Computed values

According to r2SCAN on r2SCAN+rVV10 geometries, reacted SnCl4 (split into Sn (on Ru) and 4 × Cl (on Ru)) on Ru(0001) (clean surface) (surface coverage 0.99 nm⁻²) (remark: other products may be lower) has a work function (WF) of the surface with the adsorbed species of 4.83 eV.

According to r2SCAN on r2SCAN+rVV10 geometries, intact adsorbed GaMe3 on clean (110) surface of RuAl (surface coverage 1.00 nm⁻²) (remark: at best metastable, as a reacted form is lower) has a work function (WF) of the surface with the adsorbed species of 4.38 eV.

According to r2SCAN on r2SCAN+rVV10 geometries, intact adsorbed MoF6 on W(110) (clean surface) (surface coverage 0.88 nm⁻²) (remark: partly dissociated, with a bond stretched by over 18%; at best metastable, as a reacted form is lower) has a work function (WF) of the surface with the adsorbed species of 5.92 eV.

At the r2SCAN on r2SCAN+rVV10 geometries level, reacted trisilylamine (split into H7NSi3 (on Mo) and 2 × H (on Mo)) on Mo(110) (clean surface) (surface coverage 0.89 nm⁻²) (remark: other products may be lower) shows a work function (WF) of the surface with the adsorbed species of 4.50 eV.

At the r2SCAN on r2SCAN+rVV10 geometries level, the adsorbed product of the step H2 → H* + H* (H2 dissociates at a bond to H) on Cu(111) (clean surface) (surface coverage 1.14 nm⁻²) (remark: the product may have lower forms) shows a work function (WF) of the surface with the adsorbed species of 4.86 eV.

According to r2SCAN on r2SCAN+rVV10 geometries, the adsorbed product of the step HfCl3* → HfCl2* + Cl* (earlier: HfCl4 dissociates at its bond to Cl) on clean (100) surface of TiN (surface coverage 0.86 nm⁻²) (remark: the product may have lower forms) has a work function (WF) of the surface with the adsorbed species of 4.43 eV.

At the r2SCAN on r2SCAN+rVV10 geometries level, intact adsorbed Zr(NEtMe)4 on clean CoSi2(111) with the surface stacking sequence Si/Co/Si (surface coverage 0.91 nm⁻²) shows a work function (WF) of the surface with the adsorbed species of 3.22 eV.

According to r2SCAN on r2SCAN+rVV10 geometries, the adsorbed product of the step MoO2Cl2 → MoO2Cl* + Cl* on Ir(111) (clean surface) (surface coverage 0.98 nm⁻²) (remark: the product may have lower forms) has a work function (WF) of the surface with the adsorbed species of 5.46 eV.

According to r2SCAN on r2SCAN+rVV10 geometries, reacted Br2 (split into 2 × Br (on Rh)) on Rh(111) (clean surface) (surface coverage 1.01 nm⁻²) (remark: other products may be lower) has a work function (WF) of the surface with the adsorbed species of 4.94 eV.

At the r2SCAN on r2SCAN+rVV10 geometries level, intact adsorbed EtCOOH on clean C54-TiSi2(001) (surface coverage 0.64 nm⁻²) (remark: the thin slab distorts; the surface is metastable, as it has a lower form; a bond of the surface opens) shows a work function (WF) of the surface with the adsorbed species of 3.42 eV.